First-principles data

According to rev-vdW-DF2//r2SCAN+rVV10, the reaction O-[C4H12NSi]* + MoO2Cl2 → O-MoOCl2(O[C4H12NSi])* at a full inhibitor layer of bis(dimethylamino)dimethylsilane (bound by SiMe2(NMe2)2 + H* → SiC4H12N* + C2H7N; 1.7 per nm²) on amorphous HfO₂ film surface with an areal OH density of 6.7/nm² (surface cell area 1.19 nm²) (remark: not checked against measurements; one patch of a glass that a learned potential made) has a reaction energy to the adsorbed products, relative to the separated reactants of -0.86 eV.